Computed values

r2SCAN+rVV10 predicts that the reaction O-W(NtBu)2(NMe2)* + H2 → O-WH(NtBu)2* + HNMe2 (co-reactant's ligand exchange; following O-H* + W(NtBu)2(NMe2)2 → O-W(NtBu)2(NMe2)* + HNMe2; the grafted W is bonded to one O of the surface) on α-cristobalite SiO2(101) with 4.9 single silanols per nm² (1.63 nm² cell) has a highest occupied level of the slab (after the step, with any gaseous product gone, relative to vacuum) of -6.27 eV, a lowest unoccupied level of the slab (after the step, with any gaseous product gone, relative to vacuum) of -2.53 eV and a change in the cell's outward dipole (after the step, with any gaseous product gone, from the surface before the step) of -0.07 e Å.
r2SCAN+rVV10 gives the etch step (*N)SiF3 + HF(g) → *NH + SiF4(g) (HF breaking the last Si-N back bond, with a neighbouring group of the surface as the proton's relay; once the site has reacted with 2 HF) on amorphous Si3N4 with 4.3 NH2 and 4.3 NH per nm² (at the Si that starts bonded to F at 1.57, F at 1.58, F at 1.59 and N at 1.68 Å, whose 1.68 Å bond breaks, 1.16 nm² cell) (remark: its edge-sharing tetrahedra may be unusually reactive; one patch of a glass that a learned potential made; one site of one small amorphous model; the reference surface relaxed to a lower form; the surface is metastable, as it has a lower form) a highest occupied level of the slab (after the step, with any gaseous product gone, relative to vacuum) of -4.65 eV, a lowest unoccupied level of the slab (after the step, with any gaseous product gone, relative to vacuum) of -0.75 eV and a change in the cell's outward dipole (after the step, with any gaseous product gone, from the surface before the step) of 0.28 e Å.
r2SCAN+rVV10 gives the etch step (*Si)SiCl3 → *SiCl + SiCl2(g) (SiCl2 leaving; once the site has reacted with 2 HCl) on (2×1) Si0.5Ge0.5(100) with one chlorine atom chemisorbed on each atom of the surface dimers (Si with initial-state bonds to Cl at 2.04, 2.04 and 2.04 Å and to Si at 2.38 Å, 2.04 Å and 2.38 Å bonds cleaving, in a 1.22 nm² cell) (remark: includes the strain of a crowded layer; its k-points omit Γ, so the gap may be too wide; may include the relief of strain in an etched pit; one random arrangement of the alloy) a highest occupied level of the slab (after the step, with any gaseous product gone, relative to vacuum) of -6.31 eV and a lowest unoccupied level of the slab (after the step, with any gaseous product gone, relative to vacuum) of -4.63 eV.
r2SCAN+rVV10 predicts that the reaction Si-H* + Cu(hfac)(vtms) → Si-Cu(vtms)* + Hhfac (ligand exchange on a hydrogen-ended surface; vtms = vinyltrimethylsilane) on 2×1-reconstructed Si(100) surface with each dimer atom capped by a single hydrogen atom (slab area 1.18 nm² per cell) (remark: its k-points omit Γ, so the gap may be too wide) has a highest occupied level of the slab (before the step, relative to vacuum) of -5.25 eV, a lowest unoccupied level of the slab (before the step, relative to vacuum) of -3.56 eV, a highest occupied level of the slab (after the step, with any gaseous product gone, relative to vacuum) of -4.16 eV and a lowest unoccupied level of the slab (after the step, with any gaseous product gone, relative to vacuum) of -2.48 eV.
r2SCAN+rVV10 gives the reaction CH3* → CH2* + H* (decomposition of an adsorbed fragment; the group's H moves to a surface Al atom that is two bonds from its site, and its C atom bonds to a surface As atom that is bonded to its site) at two bonded surface atoms (Al-CH3 and As-H) on otherwise pristine AlAs(110) surface (slab area 1.36 nm² per cell) (remark: its k-points omit Γ, so the gap may be too wide) a highest occupied level of the slab (before the step, relative to vacuum) of -5.70 eV and a lowest unoccupied level of the slab (before the step, relative to vacuum) of -3.81 eV.
r2SCAN+rVV10 gives the etch step *GaF + F2(g) → *GaF-F + F (on 1 As), where F is shared with Ga (F2 splitting its F-F bond; once the site has reacted with 1 F2) on GaAs(110) (clean surface) (supercell cross-section 1.35 nm²) (remark: its k-points omit Γ, so the gap may be too wide) a highest occupied level of the slab (before the step, relative to vacuum) of -5.97 eV and a lowest unoccupied level of the slab (before the step, relative to vacuum) of -4.27 eV.
r2SCAN+rVV10 predicts that the reaction O-H* + GeBr4 → O-GeBr3* + HBr (first ligand exchange) on hydroxylated m-HfO2(-111) (2.3 terminal OH nm⁻², 2.3 bridging OH nm⁻²) (slab area 1.31 nm² per cell) (remark: other bonds change too) has a highest occupied level of the slab (after the step, with any gaseous product gone, relative to vacuum) of -7.09 eV, a lowest unoccupied level of the slab (after the step, with any gaseous product gone, relative to vacuum) of -3.49 eV and a change in the cell's outward dipole (after the step, with any gaseous product gone, from the surface before the step) of -0.08 e Å.
r2SCAN+rVV10 predicts that the etch step COF2(g) → COF (on 1 Al and 1 O) + F (on 1 Al), with the surface's O-Al parted (COF2 breaking its C-F bond) on bare amorphous Al2O3 (1.11 nm² cell) (remark: one patch of a glass that a learned potential made) has a highest occupied level of the slab (before the step, relative to vacuum) of -7.20 eV, a lowest unoccupied level of the slab (before the step, relative to vacuum) of -2.90 eV and a change in the cell's outward dipole (with the products adsorbed, from the surface before the step) of -0.13 e Å.
r2SCAN+rVV10 gives the etch step COF2(g) → COF (on 1 As) + F (on 1 In) (COF2 breaking its C-F bond) on In0.5Ga0.5As(110) (clean surface) (supercell cross-section 1.46 nm²) (remark: its k-points omit Γ, so the gap may be too wide; the alloy is an ordered stand-in) a highest occupied level of the slab (before the step, relative to vacuum) of -5.39 eV and a lowest unoccupied level of the slab (before the step, relative to vacuum) of -3.75 eV.
r2SCAN+rVV10 predicts that the etch step CCl4(g) → CCl3 (on 2 Ga) + Cl (on 1 Ga), where the CCl3 is held only through its Cl, with no bond from its C to the surface (CCl4 breaking its C-Cl bond) on GaN(10-10) (clean surface) (supercell cross-section 0.99 nm²) has a highest occupied level of the slab (before the step, relative to vacuum) of -5.87 eV and a lowest unoccupied level of the slab (before the step, relative to vacuum) of -3.95 eV.
r2SCAN+rVV10 gives the etch step (*NH)(*O)Si(OH)2 + H2O(g) → (*O)Si(OH)3 + *NH2 (H2O breaking the Si-N back bond, with a neighbouring group of the surface as the proton's relay; once the site has reacted with 1 H2O) on a-Si2N2O (1.7 NH2 nm⁻², 3.4 OH nm⁻², 3.4 NH nm⁻²) (at the Si atom initially coordinated to three O at 1.62, 1.63 and 1.66 Å and one N at 1.71 Å, breaking the 1.71 Å bond, 1.18 nm² supercell) (remark: one patch of a glass that a learned potential made; one site of one small amorphous model; the surface is metastable, as it has a lower form) a highest occupied level of the slab (before the step, relative to vacuum) of -5.32 eV and a lowest unoccupied level of the slab (before the step, relative to vacuum) of -0.92 eV.
r2SCAN+rVV10 gives the etch step CCl4(g) → CCl3 (near the surface, with no covalent bond to it) + Cl (on 2 In), where the CCl3 is held as a cation (CCl4 breaking its C-Cl bond) on pristine bixbyite In2O3(111) (supercell cross-section 1.78 nm²) a highest occupied level of the slab (before the step, relative to vacuum) of -6.52 eV, a lowest unoccupied level of the slab (before the step, relative to vacuum) of -5.13 eV and a change in the cell's outward dipole (at the transition state, from the surface before the step) of 0.88 e Å.
r2SCAN+rVV10 gives the reaction O-H* + WF6 → O-WF5* + HF (first ligand exchange) on hydroxylated monoclinic ZrO2(-111), with 2.3 terminal OH, 2.3 bridging OH and 2.3 H2O per nm² (1.33 nm² cell) a highest occupied level of the slab (before the step, relative to vacuum) of -6.65 eV, a lowest unoccupied level of the slab (before the step, relative to vacuum) of -2.17 eV, a highest occupied level of the slab (after the step, with any gaseous product gone, relative to vacuum) of -7.27 eV and a lowest unoccupied level of the slab (after the step, with any gaseous product gone, relative to vacuum) of -3.98 eV.
r2SCAN+rVV10 gives a neutral S atom on C's site in 4H-SiC(11-20) surface covered with H atoms (slab area 1.07 nm² per cell) (remark: its k-points omit Γ, so the gap may be too wide; the dopant has lost some of that site's bonds) a highest occupied level of the slab (with S in the top atomic layer, relative to vacuum) of -4.22 eV, a lowest unoccupied level of the slab (with S in the top atomic layer, relative to vacuum) of -1.91 eV, a highest occupied level of the slab (with S in the top atomic layer, without that site's H, relative to vacuum) of -3.57 eV and a lowest unoccupied level of the slab (with S in the top atomic layer, without that site's H, relative to vacuum) of -2.51 eV.
r2SCAN+rVV10 gives the etch step (*Ge)Ge(OH)3 + HF(g) → *GeH + GeF(OH)3(g) (HF breaking the last Ge-Ge back bond; once the site has reacted with 2 H2O) on Ge(100)-(2×1), with one H on each dimer atom (1.28 nm² cell) (remark: its k-points omit Γ, so the gap may be too wide; may include the relief of strain in an etched pit) a highest occupied level of the slab (after the step, with any gaseous product gone, relative to vacuum) of -4.94 eV and a lowest unoccupied level of the slab (after the step, with any gaseous product gone, relative to vacuum) of -3.44 eV.